Q: What does PBEsol at r2SCAN's lattice give for Al on Si's site in alpha-quartz SiO2 [P3221] (charge -1, C2 symmetry, atom: the defect's Al, with 4 O as neighbours)?
A: The highest single-atom vibrational wavenumber with all other atoms frozen is 565 cm⁻¹.

Q: What does DFT (r2SCAN) give for the S-N pair (S_Si–N_i) in silicon-I (charge +1, Cs symmetry, atom: the defect's S, with 3 Si as neighbours)?
A: The highest single-atom vibrational wavenumber with all other atoms frozen is 292 cm⁻¹, the middle principal Einstein frequency of the atom with the rest of the lattice held fixed is 277 cm⁻¹ and the Einstein wavenumber along the softest principal axis (all other atoms fixed) is 200 cm⁻¹.